compound; symmetry; system; functional; remark; surface energy γ [J m⁻²]
La4SbSe2S; Imma; (110) surface, 6.1 Å film; LDA; doubtful: it includes the strain energy of another functional's geometry; 0.65